{"formula": "Sr2CuAu4Zn3", "sg": "P-4m2", "xc": "r²SCAN", "states at Fermi level with spin-orbit coupling [per eV per atom]": 0.43}